Simulation summary

KBa3TaO6 (R-3c) by HSE => calculated minimum direct band gap 5.04 eV
BaSrMgMoO6 (F-43m) by HSE => calculated minimum direct band gap 3.50 eV, calculated E_g (with SOC) 3.42 eV
InVO4 (Cmcm) by HSE => calculated minimum direct band gap 4.71 eV, calculated E_g (with SOC) 4.71 eV
KBa2BiI2 (P-3m1) by HSE => calculated minimum direct band gap 1.72 eV, calculated E_g (with SOC) 1.20 eV
TiTaVO7 (P213) by HSE => calculated minimum direct band gap 4.17 eV
wurtz-stannite AgCd2GaS4 by HSE => calculated minimum direct band gap 2.23 eV; vs experimental value: optical gap 2.15 eV (orthorhombic, 300 K)
LiMgB3C3 (P6322) by HSE => calculated minimum direct band gap 1.70 eV
Ca3TeSeS (P3m1) by HSE => calculated minimum direct band gap 3.08 eV, calculated E_g (with SOC) 1.89 eV
TlAg2Zn2(AsO4)3 (C2/c) by HSE => calculated minimum direct band gap 1.71 eV, calculated E_g (with SOC) 1.61 eV
BaY2PdO5 (P4/mbm) by r2SCAN+rVV10 => calculated minimum direct band gap 2.67 eV
PrAlO3 (R-3c) by HSE (remark: 4f levels left out) => calculated minimum direct band gap 5.55 eV
SrSi4O9 (C2) by HSE => calculated minimum direct band gap 6.57 eV, mass density 2.82 g/cm^3, decomposition energy ΔE_d (compound minus competing phases) 43 meV per atom